formula	space group	case	method	result
KV5O8	C2/m	-	DFT-r2SCAN	theoretical density 4.26 g cm⁻³; ΔE vs. competing phases 54 meV atom⁻¹; cohesive energy E_c 5.88 eV atom⁻¹; Fermi-level density of states 0.22 per eV per atom
Na2ZnSiSe3S	P-4m2, no. 115	-	r2SCAN+rVV10	theoretical density 3.95 g cm⁻³; ΔE vs. competing phases 38 meV atom⁻¹; cohesive energy E_c 3.46 eV atom⁻¹
Ni3ZnGa2	P-3m1, no. 164	slab: large	DFT-r2SCAN	adsorption energy E_ads of H at the r2SCAN level -0.52 eV; E_ads of CH3 (r2SCAN) 0.80 eV; difference in adsorption energy (H minus CH3) at the r2SCAN level -1.32 eV
LiYO2	Pnma, no. 62	-	DFT-HSE06	computed band gap 6.35 eV